RPBE ΔSCF on r²SCAN+rVV10 geometries gives a surface Mo atom (bonded to 10 Mo, and to O of the adsorbate; level with the adsorbate-free surface's top heavy atom; one of 2 alike) beside reacted SO2 (split into 2 × O (on Mo) and S (on Mo)) on pristine Mo(110) (adsorbed at a surface density of 0.89 × 10¹⁴ per cm²) (remark: other products may be lower) a BE(Mo 3d5/2) relative to the Fermi edge with single-line experimental calibration of 227.85 eV and a ΔEB(Mo 3d5/2) relative to the substrate line of -0.05 eV.
HSE06 on r²SCAN geometries predicts that an O atom (bonded to 2 Ga and 1 Zn; to 3 Ga without the defect; 4.00 Å from the defect) at an O vacancy (charge 0; the missing O was bonded to 1 In, 1 Ga and 1 Zn; nearest metals In at 2.3 Å, Zn at 2.3 Å, Ga at 2.6 Å, Ga at 2.6 Å and Zn at 3.2 Å) in amorphous In-Ga-Zn oxide (In:Ga:Zn = 1:4:1) (remark: such values missed their lab check; a learned potential made the glass; it may ionize in a larger cell; includes a lasting rearrangement of the glass) has a ¹⁷O quadrupolar coupling constant C_Q of 5.48 MHz.
optB86b-vdW predicts that two-layer GaSe in parallel orientation (lower layer AbbA, upper layer BccB) (biaxial strain of +4%, stacking sequence read from the bottom up, capital letters denote anions) (remark: not checked against measurements; sensitive to the choice of valence shells) has an interlayer distance between facing atomic planes of 3.121 Å.
r²SCAN with half a core hole predicts that an O atom (neighbours Zn at 2.02 Å (which has 5 O), Zn at 2.06 Å (4 O), In at 2.17 Å (5 O), In at 2.22 Å (6 O)) in InGaZnO4 (amorphous, low density, 5.53 g/cm³) (quenched sample no. 6, free of defects, convolved with a 1 eV broadening function, energies calibrated on the observed peak of ZnO) (remark: not checked against measurements; a learned potential made the glass) has an O K-edge absorption cross section at the 1st of 3 peaks of 1.28 Mb, an O K-edge absorption cross section at the 2nd of 3 peaks of 1.02 Mb and an O K-edge absorption cross section at the 3rd of 3 peaks of 0.60 Mb.
r²SCAN+rVV10 gives HfO2 in the tetragonal P42/nmc structure with Al replacing 6.25% of the cations and H replacing 3.12% of the anions (zero pressure, one Hf30Al2O62H2 SQS) (remark: the tetragonal cell is distorted, and is tetragonal only on average; the cell is held, and may deform if free) a mean Z* of Al of 3.24 e, a mean Z* of Hf of 5.17 e, a mean Z* of O of -2.58 e and a mean Z* of H of -0.95 e.
rev-vdW-DF2 gives AlHCl2 adsorbed on Al-terminated NiAl(100) (remark: this method missed its lab check) an E_ads (negative if bound) of -2.59 eV and a ΔEf (vs. Al(s), HCl(g), H2(g)) of -4.25 eV.
r²SCAN+rVV10 gives one He atom in amorphous GeO2 (at one cell's bottleneck, in a ring of 8 Ge and 8 O atoms, centred 1.98 Å from the nearest atom of the undisturbed glass, closest contact He to O 2.28 Å, at the transition state) (remark: a learned potential made the glass) an ω_harm of the guest (highest mode, fixed host) of 460 cm⁻¹ and a 2nd highest harmonic frequency of the guest (host atoms fixed) of 380 cm⁻¹.
LAK on r²SCAN geometries predicts that an O atom (bonded to 1 In, 1 Ga and 1 Zn; 3.43 Å from the defect) at interstitial H (charge -1; as H on metal; nearest metals Ga at 1.5 Å, In at 2.3 Å, Ga at 3.4 Å, Ga at 3.7 Å and Zn at 3.8 Å) in amorphous In-Ga-Zn oxide (In:Ga:Zn = 3:2:1) (remark: such values missed their lab check; a learned potential made the glass; usually not the lowest form at this charge; includes a lasting rearrangement of the glass) has a ¹⁷O quadrupolar coupling constant C_Q of 4.70 MHz.
r2SCAN meta-GGA predicts that an O atom (bonded to 3 Ga at 1.80 to 1.99 Å) in amorphous Ga2O3 (defect-free, quenched sample 7) (remark: such values missed their lab check; a learned potential made the glass) has a ¹⁷O quadrupolar coupling constant C_Q of 3.86 MHz and a quadrupolar asymmetry of 0.65.
DFT (PBEsol) gives diffusion of the pair of substitutional Ti and a vacancy on Si sites along the (110) twin boundary in MnP-type NiSi (remark: not checked against measurements) a point-defect segregation energy from bulk NiSi (negative if exothermic) of -1.50 eV.
rev-vdW-DF2//r²SCAN+rVV10 gives the reaction NH3(g) + C2H5* → NH2* + C2H6(g) (exchange with a surface group; the molecule's H atom bonds to the surface group's C atom, and the rest of the molecule stays on the surface) at a surface Al atom on AlN(11-20), otherwise clean (adsorbate on an adjacent N: H, cell area: 1.07 nm²) (remark: not checked against measurements) an energy change on reactant adsorption (adsorbed minus separated) of -1.65 eV and an overall reaction energy ΔE (isolated reactants → isolated products) of -0.99 eV.
r2SCAN meta-GGA predicts that an In atom (bonded to 6 O; 3.62 Å from the defect) at an O vacancy (charge +2; the missing O was bonded to 1 In and 2 Ga; nearest metals In at 2.4 Å, Ga at 2.5 Å, Ga at 2.6 Å, Ga at 2.8 Å and Ga at 3.2 Å) in a-In-Ga-O (cation ratio In:Ga = 1:2) (remark: such values missed their lab check, which had only other elements; a learned potential made the glass; includes a lasting rearrangement of the glass) has a ¹¹⁵In quadrupolar coupling constant C_Q of 227 MHz and a quadrupolar asymmetry of 0.07.